harmonic transition-state theory on r2SCAN+rVV10//rev-vdW-DF2 predicts that Cl–Si bond cleavage in adsorbed SiCl on Mo(110), leaving Cl* and Si* (remark: the same calculation in rev-vdW-DF2 missed its lab check on barriers; the saddle is mainly another motion than the bond's breaking) has a 200 °C forward rate constant, log10(k/s⁻¹) of 7.8, a 300 °C forward rate constant, log10(k/s⁻¹) of 8.6, a 400 °C forward rate constant, log10(k/s⁻¹) of 9.1 and a log10 of the reverse rate coefficient in s⁻¹ per surface site at 300 °C, for unit coverages of the reacting species of 1.3.

ωB97X-D3(BJ) predicts that the product complex (PC) for the ligand exchange BBr<sub>3</sub>(g) + Al(CH<sub>3</sub>)<sub>3</sub>(g) → BBr<sub>2</sub>CH<sub>3</sub>(g) + Al(CH<sub>3</sub>)<sub>2</sub>Br(g) (in the singlet electronic state) has a ΔS(298 K, 1 bar) relative to separated reactants of -176.0 J/(mol K), a length of the additional B-H bond between the two reactants of 2.24 Å, a B-H MBO (additional reactant–reactant bond) of 0.12, a length of the additional Br-Al bond between the two reactants of 2.46 Å, a Br-Al MBO (additional reactant–reactant bond) of 0.62 and an overall charge on the first reactant's atoms by Hirshfeld (stockholder) partitioning of -0.01 e.

HSE06 on r2SCAN geometries gives an O atom (bonded to 1 Ga and 3 Zn; 3.64 Å from the defect) at interstitial H (charge +1; as a hydroxyl; nearest metals Zn at 2.5 Å, Zn at 2.5 Å, Zn at 2.5 Å, Zn at 2.9 Å and Ga at 2.9 Å) in amorphous Ga-Zn oxide (Ga:Zn = 1:2) (remark: such values missed their lab check; a learned potential made the glass) a C_Q (e²qQ/h) of ¹⁷O of 1.68 MHz.

r2SCAN with HSE06 band edges + a hydrogenic model with r2SCAN's band mass gives S incorporated on the As sublattice in CuAu-ordered GaAlAs<sub>2</sub> [P-4m2] (ordered alloy, at the chemical-potential limit that minimizes the defect formation energy, μ_S = -1.84 eV and μ_As = -0.9 eV referenced to the elements) (remark: not checked against measurements) a formation energy at the VBM for charge state 0 of 1.50 eV.